vertical ZrS₃/SnS heterostructure of monolayers; HSE06 with r²SCAN's spin-orbit shift; computed energy gap of the bottom layer 2.126 eV; computed energy gap of the top layer 2.013 eV
vertical MgAl₂S₄/WS₂ heterostructure of monolayers; HSE06 with r²SCAN's spin-orbit shift; computed energy gap of the bottom layer 2.044 eV; computed energy gap of the top layer 3.018 eV
ZrSSe on MoSi2N4; HSE06 with r²SCAN's spin-orbit shift; computed energy gap of the bottom layer 2.396 eV; computed energy gap of the top layer 1.376 eV
vertical antimonene/ZrNBr heterostructure of monolayers; HSE06 with r²SCAN's spin-orbit shift; computed energy gap of the bottom layer 2.579 eV; computed energy gap of the top layer 1.466 eV
vertical MoSi₂N₄/HfSe₃ heterostructure of monolayers; HSE06 with r²SCAN's spin-orbit shift; computed energy gap of the bottom layer 1.053 eV; computed energy gap of the top layer 2.396 eV
MoSTe on SnS2; HSE06 with r²SCAN's spin-orbit shift (remark: unreliable, as it has next to no gap); computed energy gap of the bottom layer 2.457 eV; computed energy gap of the top layer 1.490 eV
Mo0.25W0.75Se2 on PtSe2; HSE06 with r²SCAN's spin-orbit shift; computed energy gap of the bottom layer 1.741 eV; computed energy gap of the top layer 1.741 eV
WTeSe on Mo0.25W0.75Se2; HSE06 with r²SCAN's spin-orbit shift; computed energy gap of the bottom layer 1.741 eV; computed energy gap of the top layer 1.493 eV
vertical antimonene/InSe heterostructure of monolayers; HSE06 with r²SCAN's spin-orbit shift; computed energy gap of the bottom layer 2.388 eV; computed energy gap of the top layer 1.466 eV
vertical ZrNBr/WSi₂N₄ heterostructure of monolayers; HSE06 with r²SCAN's spin-orbit shift; computed energy gap of the bottom layer 2.730 eV; computed energy gap of the top layer 2.579 eV
vertical Mo₀.₇₅W₀.₂₅Se₂/WTeS heterostructure of monolayers; HSE06 with r²SCAN's spin-orbit shift; computed energy gap of the bottom layer 1.649 eV; computed energy gap of the top layer 1.776 eV
MoSe2 on MoS2; HSE06 with r²SCAN's spin-orbit shift; computed energy gap of the bottom layer 2.074 eV; computed energy gap of the top layer 1.795 eV
vertical ZrSe₂/PdSe₂ heterostructure of monolayers; HSE06 with r²SCAN's spin-orbit shift; computed energy gap of the bottom layer 2.252 eV; computed energy gap of the top layer 1.075 eV
vertical In2Se3-oct/ZrSe₃ heterostructure of monolayers; HSE06 with r²SCAN's spin-orbit shift (remark: unreliable, as it has next to no gap); computed energy gap of the bottom layer 1.222 eV; computed energy gap of the top layer 1.504 eV
MgAl2S4 on HfNI; HSE06 with r²SCAN's spin-orbit shift; computed energy gap of the bottom layer 1.367 eV; computed energy gap of the top layer 3.018 eV
vertical PtSSe/Mo₀.₂₅W₀.₇₅Se₂ heterostructure of monolayers; HSE06 with r²SCAN's spin-orbit shift; computed energy gap of the bottom layer 1.741 eV; computed energy gap of the top layer 2.111 eV
WSe2 on GaSe; HSE06 with r²SCAN's spin-orbit shift; computed energy gap of the bottom layer 2.983 eV; computed energy gap of the top layer 1.720 eV
vertical PtSSe/HfNI heterostructure of monolayers; HSE06 with r²SCAN's spin-orbit shift; computed energy gap of the bottom layer 1.367 eV; computed energy gap of the top layer 2.111 eV
vertical PtTe₂/WSSe heterostructure of monolayers; HSE06 with r²SCAN's spin-orbit shift; computed energy gap of the bottom layer 1.904 eV; computed energy gap of the top layer 0.646 eV
vertical Mo₀.₅W₀.₅Te₂/PtSTe heterostructure of monolayers; HSE06 with r²SCAN's spin-orbit shift; computed energy gap of the bottom layer 1.230 eV; computed energy gap of the top layer 1.286 eV
vertical MgPSe₃/WSe₂ heterostructure of monolayers; HSE06 with r²SCAN's spin-orbit shift; computed energy gap of the bottom layer 1.720 eV; computed energy gap of the top layer 3.039 eV
vertical ZrSSe/Mo₀.₅W₀.₅Se₂ heterostructure of monolayers; HSE06 with r²SCAN's spin-orbit shift; computed energy gap of the bottom layer 1.759 eV; computed energy gap of the top layer 1.376 eV
HfS3 on GeH; HSE06 with r²SCAN's spin-orbit shift (remark: unreliable, as it has next to no gap); computed energy gap of the bottom layer 1.952 eV; computed energy gap of the top layer 1.937 eV
vertical GeI₂/HfNBr heterostructure of monolayers; HSE06 with r²SCAN's spin-orbit shift; computed energy gap of the bottom layer 2.972 eV; computed energy gap of the top layer 2.665 eV
vertical WTeSe/MoTe₂ heterostructure of monolayers; HSE06 with r²SCAN's spin-orbit shift; computed energy gap of the bottom layer 1.367 eV; computed energy gap of the top layer 1.493 eV
vertical PtSeTe/MoSeS heterostructure of monolayers; HSE06 with r²SCAN's spin-orbit shift; computed energy gap of the bottom layer 1.938 eV; computed energy gap of the top layer 1.131 eV
WSi2N4 on MoSi2N4; HSE06 with r²SCAN's spin-orbit shift; computed energy gap of the bottom layer 2.396 eV; computed energy gap of the top layer 2.730 eV
vertical TiNBr/MoS₂ heterostructure of monolayers; HSE06 with r²SCAN's spin-orbit shift; computed energy gap of the bottom layer 2.074 eV; computed energy gap of the top layer 1.597 eV
SnS on ZrNCl; HSE06 with r²SCAN's spin-orbit shift (remark: unreliable, as it has next to no gap); computed energy gap of the bottom layer 2.881 eV; computed energy gap of the top layer 2.126 eV
In2Se3-tet on ZrNI; HSE06 with r²SCAN's spin-orbit shift; computed energy gap of the bottom layer 1.168 eV; computed energy gap of the top layer 1.504 eV
vertical MgAl₂Se₄/WS₂ heterostructure of monolayers; HSE06 with r²SCAN's spin-orbit shift; computed energy gap of the bottom layer 2.044 eV; computed energy gap of the top layer 2.101 eV